- clean (100) surface of TiC, etch step HCl(g) → Cl (on 1 Ti) + H (on 1 C) (HCl breaking its H-Cl bond), 1.21 nm^2 surface supercell: r2SCAN+rVV10 (remark: not checked against measurements; no saddle was found) Ea from the initial state of the path 0.00 eV
- hydroxylated α-Al2O3(0001) with 15.3 bridging OH/nm², reaction O-H* + B2H6 → O-B2H5* + H2 (first ligand exchange), periodic surface cell, 1.37 nm²: r2SCAN+rVV10 (remark: this method missed its lab check on barriers; a lower path may exist; other bonds change too) forward barrier from an intermediate state 2.11 eV, ETS relative to separated reactants 1.41 eV, reverse barrier from the adsorbed products 0.53 eV, energetic span of the reaction path, desorption included (largest rise from any state to a later one) 2.11 eV
- clean GaN(11-20), reaction Mg(C5H5)2(g) → MgC5H5* + C5H5* (dissociative adsorption; MgC5H5 goes to the Ga atom and C5H5 to the N atom) at two bonded surface atoms (bare Ga and bare N), 1.14 nm² cell: rev-vdW-DF2//r2SCAN+rVV10 (remark: r2SCAN+rVV10 missed its lab check on barriers; a higher saddle may lie on the way; a lower path may exist; crowded by its periodic images; one fragment hasn't reached its own site; the saddle covers only a later part of the step; the saddle covers only part of the step) activation barrier relative to the start of the reaction pathway 1.11 eV, ETS relative to separated reactants -0.39 eV, reverse barrier 0.82 eV, overall energy barrier (largest rise from any state to a later one) 1.11 eV
- amorphous Ta2O5 surface with an OH density of 4.7 nm⁻², reaction O-H* + RuCpEt(CO)2 → O-RuEt(CO)2* + CpH (RuCpEt(CO)2 = dicarbonyl(cyclopentadienyl)(ethyl)ruthenium), simulation cell cross-section 1.27 nm²: rev-vdW-DF2//r2SCAN+rVV10 (remark: r2SCAN+rVV10 missed its lab check on barriers; one patch of a glass that a learned potential made; the slab has a lower form) transition-state energy relative to the adsorbed state 1.40 eV, ETS relative to the separated reactants 0.41 eV
- hydroxylated β-Ga2O3(010), with 5.8 terminal OH and 5.8 bridging OH per nm², reaction O-GaMe2* + H2O → O-GaMe(OH)* + CH4 (co-reactant's ligand exchange; following O-H* + GaMe3 → O-GaMe2* + CH4; the grafted Ga is bonded to one O and one OH of the surface), 1.37 nm² cell: RPBE//r2SCAN+rVV10 (remark: r2SCAN+rVV10 missed its lab check on barriers) forward reaction barrier from the adsorbed state 0.80 eV, ETS relative to separated reactants 0.73 eV, reverse barrier from the adsorbed products 1.62 eV
- α-cristobalite SiO2(101) terminated by 4.9 non-geminal single silanol groups per nm², reaction O-H* + O-HfCl3* → (O)2HfCl2* + HCl (later ligand exchange; following O-H* + HfCl4 → O-HfCl3* + HCl; the grafted Hf is bonded to one O and one OH of the surface), periodic surface cell, 1.63 nm²: ωB97M-V//r2SCAN+rVV10 (remark: r2SCAN+rVV10 missed its lab check on barriers) barrier height 0.81 eV, reverse barrier from the adsorbed products 0.27 eV, energetic span of the reaction path, desorption included (largest rise from any state to a later one) 0.81 eV
- clean Si(001)-2×1 with one Ga atom at the nearest top-layer site of the same type, not bonded to the site, reaction AsH3(g) → AsH2* + H* (dissociative adsorption) at the two atoms of one dimer (bare Si and bare Si), periodic surface cell, 2.36 nm²: r2SCAN+rVV10 (remark: this method missed its lab check on barriers) forward reaction barrier from the adsorbed state 0.54 eV, ETS relative to separated reactants -0.34 eV, reverse barrier 2.17 eV
- β-phase Si3N4(0001) with surface group densities of 6.0 nm⁻² (NH2) and 6.0 nm⁻² (NH), reaction N-AlMe2* + NH3 → N-AlMe(NH2)* + CH4 (co-reactant's ligand exchange; following N-H* + AlMe3 → N-AlMe2* + CH4; the grafted Al is bonded to one N and two NH2 of the surface), periodic surface cell, 1.50 nm²: ωB97M-V//r2SCAN+rVV10 (remark: r2SCAN+rVV10 missed its lab check on barriers) forward reaction barrier from the adsorbed state 1.77 eV, ETS relative to separated reactants 1.40 eV, reverse barrier from the adsorbed products 2.37 eV
- clean (110) facet of Mo, reaction Ta(NtBu)(NMe2)3 → Ta(NtBu)(NMe2)2* + NMe2* (Ta(NtBu)(NMe2)3 = (tert-butylimido)tris(dimethylamido)tantalum), simulation cell cross-section 1.12 nm²: rev-vdW-DF2//r2SCAN+rVV10 (remark: r2SCAN+rVV10 missed its lab check on barriers) transition-state energy relative to the adsorbed state 0.23 eV, ETS relative to the separated reactants -3.40 eV
- hydroxylated monoclinic ZrO2(-111) with 4.5×10¹⁴ cm⁻² bridging OH groups, reaction O-H* + Zr(NMe2)4 → O-Zr(NMe2)3* + HNMe2 (first ligand exchange), periodic surface cell, 1.33 nm²: rev-vdW-DF2//r2SCAN+rVV10 (remark: r2SCAN+rVV10 missed its lab check on barriers; a higher saddle may lie on the way; a lower path may exist) forward reaction barrier from the adsorbed state 0.39 eV, ETS relative to separated reactants -2.05 eV, reverse barrier from the adsorbed products 0.74 eV, energetic span of the reaction path, desorption included (largest rise from any state to a later one) 0.59 eV
- fluorine-passivated Si(100)-2×1 surface with one fluorine atom on each dimer atom, etch step (*Si)2CF2 + HF(g) → (*Si)CHF2 + *SiF (HF breaking the C-Si back bond; once the site has reacted with 1 F2; C in place of the reacting Si atom), supercell cross-section 1.18 nm²: rev-vdW-DF2//r2SCAN+rVV10 (remark: r2SCAN+rVV10 missed its lab check on barriers) ΔE‡ relative to the adsorbed reactants 1.96 eV, TS energy relative to isolated reactants 1.70 eV, reverse barrier 2.72 eV, overall energy barrier (largest rise from any state to a later one) 1.96 eV
- bare TiN(100) slab, reaction CH3S* → CH3* + S* at a full inhibitor layer of methanethiol (bound by MeSH → CH3S* + ½ H2; 6.2 per nm²), simulation cell cross-section 1.78 nm²: r2SCAN+rVV10 (remark: this method missed its lab check on layers' densities and losses) activation energy Ea 1.83 eV
- model ruthenium native oxide, disordered RuO2 on Ru(0001), OH density 3.8 per nm², reaction O-H* + MoOCl4 → O-MoOCl3* + HCl, simulation cell cross-section 1.57 nm²: r2SCAN+rVV10 (remark: this method missed its lab check on barriers; includes a rearrangement of the surface; its electronic state is in doubt; one patch of a glass that a learned potential made; other bonds change too) transition-state energy relative to the adsorbed state 0.86 eV
- otherwise unpassivated Si(001)-(2×1), reaction SiH2* → SiH* + H* (decomposition of an adsorbed fragment; the group's H moves to a surface Si atom that is two bonds from its site) bridging the two atoms of one dimer (Si and Ge), periodic surface cell, 2.36 nm²: rev-vdW-DF2//r2SCAN+rVV10 (remark: r2SCAN+rVV10 missed its lab check on barriers; the path was followed in a higher electronic state) barrier height 0.93 eV, reverse barrier 0.83 eV
- wurtzite-structure (B4) CoO(0001) with 5.7 bridging OH per nm², standing in for the native oxide of cobalt, reaction Mo(NMe2)4 → Mo(NMe2)3* + NMe2* (with further changes of bonds; Mo(NMe2)4 = tetrakis(dimethylamido)molybdenum), simulation cell cross-section 1.40 nm²: rev-vdW-DF2//r2SCAN+rVV10 (remark: r2SCAN+rVV10 missed its lab check on barriers; an electron probably moves on adsorption; includes a rearrangement of the surface; its electronic state is in doubt; this method nearly closes the oxide's gap) transition-state energy relative to the adsorbed state 0.57 eV
- bare anatase TiO2(101) surface, etch step CH3F(g) → CH3 (on 1 O) + F (on 1 Ti) (CH3F breaking its C-F bond), 1.16 nm^2 surface supercell: RPBE//r2SCAN+rVV10 (remark: not checked against measurements) intrinsic barrier from the adsorbed state 1.76 eV, transition state energy with respect to the separated reactants 1.76 eV, reverse barrier 2.34 eV
- CuCl(110), ligand transfer Cl* + Hacac → acac* + HCl, which hands acac to a top Cu atom (originally bonded to 3 Cl), 1.60 nm^2 surface supercell: r2SCAN+rVV10 (remark: this method missed its lab check on barriers; a lower path may exist; the whole slab distorted, so it may not be the real surface) intrinsic barrier from the adsorbed state 1.53 eV, transition state energy with respect to the separated reactants 0.62 eV, reverse barrier from the adsorbed products 0.02 eV
- clean InP(001)-2×4 with mixed dimers, reaction Sb(CH3)3(g) → Sb(CH3)2* + CH3* (dissociative adsorption; Sb(CH3)2 goes to the In atom and CH3 to the P atom) at the two atoms of one dimer (bare In and bare P), 2.77 nm² cell: rev-vdW-DF2//r2SCAN+rVV10 (remark: r2SCAN+rVV10 missed its lab check on barriers) forward reaction barrier from the adsorbed state 2.25 eV, ETS relative to separated reactants 1.58 eV, reverse barrier 2.64 eV
- amorphous HfO2 surface with an OH density of 6.7 nm⁻², reaction C3H7O* → C3H6 + O* + H* at a full inhibitor layer of isopropanol (bound by iPrOH + OH* → C3H7O* + H2O; 5.0 per nm²), simulation cell cross-section 1.19 nm²: ωB97M-V//r2SCAN+rVV10 (remark: r2SCAN+rVV10 missed its lab check on layers' densities and losses; a lower path may exist; one patch of a glass that a learned potential made) activation energy Ea 2.24 eV
- clean Ge(001)-2×1 with +1.5% in-plane biaxial strain, reaction Si2H6(g) → SiH3* + SiH3* (dissociative adsorption; the two halves go to facing atoms of two dimer rows) at whichever two nearby dimer atoms give the lowest path (bare Ge and bare Ge), periodic surface cell, 2.64 nm²: HSE06-D3(BJ)//r2SCAN+rVV10 (remark: r2SCAN+rVV10 missed its lab check on barriers; a lower path may exist) forward reaction barrier from the adsorbed state 1.05 eV, ETS relative to separated reactants 0.30 eV, overall energy barrier (largest rise from any state to a later one) 1.05 eV
- bare WC(0001), ending in W, reaction Ru(EtCp)2 → C14H17Ru* + H* (by C-H scission; Ru(EtCp)2 = bis(ethylcyclopentadienyl)ruthenium) at a full inhibitor layer of aniline (bound by aniline → C6H6N* + ½ H2; 3.4 per nm²), simulation cell cross-section 0.88 nm²: rev-vdW-DF2//r2SCAN+rVV10 (remark: not checked against measurements; an unconfirmed saddle; crowded by its periodic images; other bonds change too) transition-state energy relative to the adsorbed state 1.67 eV
- PSG with a 1:8 P:Si atomic ratio (modeled as Si32P4O74), reaction P-O + H2O → P-OH + H-O of one molecule with one P-O bond, via the lowest-energy TS located among the bonds studied: rev-vdW-DF2 on r2SCAN+rVV10 geometries (remark: barely checked against measurements; the glass is a bond-switching model; probably about 0.2 eV too low, to judge by coupled cluster on molecules; a higher saddle may lie on the way; the H passes by way of another atom) transition-state energy above the molecule's lowest state beside the bond 1.12 eV
- a-SiO_x with x = 1.5 (simulation cell: Si44O66), reaction Si-Si + HF → Si-F + H-Si of one molecule with one Si-Si bond, via the lowest-energy TS located among the bonds studied: r2SCAN on r2SCAN+rVV10 geometries (remark: barely checked against measurements; the glass is a bond-switching model; probably about 0.2 eV too low, to judge by coupled cluster on molecules) transition-state energy above the molecule's lowest state beside the bond 0.98 eV
- a-MoO3 surface (4.1 OH nm⁻²) representing the native oxide of molybdenum, reaction Hf(NMe2)4 → Hf(NMe2)3* + NMe2* (Hf(NMe2)4 = tetrakis(dimethylamido)hafnium) at a full inhibitor layer of acetic acid (bound by AcOH + OH* → C2H3O2* + H2O; 4.1 per nm²), simulation cell cross-section 1.46 nm²: optB88-vdW//r2SCAN+rVV10 (remark: not checked against measurements; a lower path may exist; from a constrained structure, not a true saddle; includes a rearrangement of the surface; one patch of a glass that a learned potential made; other bonds change too; the reference layer relaxed to a lower form) transition-state energy relative to the adsorbed state 0.31 eV